DFT results

- CrCsCl3 (P21/c, no. 14): r²SCAN+rVV10 crystallographic density Dx 3.44 g/cm3, formation energy with respect to competing phases 38 meV/atom, energy of cohesion 3.54 eV atom⁻¹
- Co3Ga2Ge2 (R3m): r2SCAN volume per atom 12.8 Å³ per atom